DFT results

wurtzite zinc selenide, (0001)-plane biaxial strain: +3%, cell clamped out of plane; WC; conduction-band effective mass 0.07 m₀; vs measured: unstrained ZnSe (F-43m): electron mass = 0.14 m_e (298 K)
SSb$_{2}$SeTe in R3m, No. 160, under biaxial strain of +1.5% in the (0001) plane; PBE+D3(BJ); atomic volume 27.2 A^3/atom
BGa$_{2}$InN$_{4}$ in P3m1, No. 156, under an applied pressure of 4 GPa; r²SCAN; volumetric strain -2.042 %
MgZnSe2 in R3m, +1% uniaxial strain along [11-20]; PBEsol; atomic volume 24.3 A^3/atom
HfVSi in F-43m; r²SCAN+rVV10 (remark: doubtful: it includes the strain energy of another functional's geometry); ΔH$_{f}$ 0.19 eV/atom
CsP$_{2}$W$_{2}$ in I4/mmm, No. 139; SCAN (remark: doubtful: it includes the strain energy of another functional's geometry); ΔH$_{f}$ -0.28 eV/atom
Ni4GeSi3 in R3, +1.2% shear strain between [11-20] and [0001]; PBEsol; average DOS within approximately ±0.2 eV of the Fermi level 0.345 states/eV per atom; E(ε) − E(0) 0.192 meV per atom; shear stress τ 0.431 GPa
ordered BaHf$_{0.25}$Zr$_{0.75}$O$_{3}$ in Im-3m, No. 229, under biaxial strain of -1% in the (001) plane; HSE06@PBE; computed minimum direct band gap 5.213 eV